DFT results

Formula & Space group & Case & Theory & Effective mass of electrons [m₀] \\
\hline
C12H10Cl2HgN2O4 & P-1 & at 1 GPa & r²SCAN+D3(BJ) & 4.41 \\